Simulation summary

Crystal & Symmetry & Case & Method & Remark & Result \\
\hline
(001)-oriented orthorhombic Li2O surface & Pnma & 5.8 Å thick & DFT-HSE06 & - & electron affinity (EA) 0.9 eV \\
(010)-oriented orthorhombic ScSbTe3 surface & Pnma & 6.3 Å thick & WC & - & electron affinity (EA) 4.6 eV \\
tetragonal Ti3FeRh2 & P4/mmm & - & PET-OMat-S (machine-learned potential) & - & heat of formation -0.6 eV per atom \\
GaAl4Se7 & Pmn21 & neutral Al vacancy (site 1 of 2), 24-atom cell & OFR2 & doubtful: the average over energy may be far from the value at the Fermi level itself, and can even change the other way & D(E) averaged from about 0.4 eV below to about 0.4 eV above EF 0.236 states/eV per atom \\
cubic CoRh7Al8 & Fd-3m & dopants on mutually distant sites & MACE-MPA-0 (machine-learned potential) & - & pair association energy (negative favors association) -0.022 eV \\
trigonal AuCu7Sn8 & P-3m1 & neutral V_{Sn} center (site 3 of 4), calculated in a cell of 48 atoms & DFT-HSE06 & - & D(E) averaged from about 0.4 eV below to about 0.4 eV above EF 0.290 states/eV per atom \\
trigonal BaMnP2S8 & P-3 & As_{P} center, 1/6 substitution & PBEsol+DMFT & - & largest persistent d-electron local moment in the paramagnet 3.272 Bohr magnetons; maximum equal-time d-shell moment 3.494 Bohr magnetons \\
tetragonal Ca2Ir4ZnGe3 & P-4m2 & neutral V_{Ir} center (site 3 of 3), relative to the pure elements, supercell of 30 atoms & DFT (LDA) & doubtful: it includes the strain energy of another functional's geometry & defect formation enthalpy ΔHf 1.0 eV \\
(010)-oriented monoclinic Mg2Cd3STe4 surface & Cm & 6.7 Å thick & DFT-HSE06 & - & ionization potential 6.0 eV \\
rhombohedral PdPt2Sb2 & R-3m & Si_{Sb} center, 1/14 substitution & DFT-r2SCAN & - & substitution energy -0.3 eV \\
monoclinic Zr3PtRhPdAlIn2 & Pm & - & MS-B86bl & doubtful: the cell and its end members may not have kept one structure & Zr3Rh2PdAlIn2–Zr3Pt2PdAlIn2 mixing energy (Amm2 endmembers as reference) -7.065 meV per atom \\
RhMnSe4 & P-1 & - & rev-vdW-DF2 & - & lattice parameter a 3.606 angstrom; b-axis lattice constant 6.170 angstrom; cell parameter along the c axis 6.366 angstrom; crystallographic density Dx 6.679 g/cm³; mean nearest-neighbour (NN) spacing 2.471 angstrom; average distance d_avg from Rh to the 6 nearest atoms 2.495 angstrom \\
TaWGe & P31m & Mo substituting for Ta, 1 in 9 & r²SCAN+SOC & - & D(E) averaged from about 0.4 eV below to about 0.4 eV above EF 0.355 states/eV per atom \\
Zr2NiZn3 & P63/mmc & W substituting for Zr, 1 in 12 & DFT-PBEsol & - & substitution energy 1.5 eV \\
monoclinic AlTaO4 & P2/c & - & DFT-r2SCAN & - & average distance d_avg from Al to the 8 nearest atoms 2.177 angstrom \\
Ti2TaZn6 & P6/mmm & (10-10) surface, 12.6 Å film & r²SCAN+SOC & - & E_surf 1.8 J/m² \\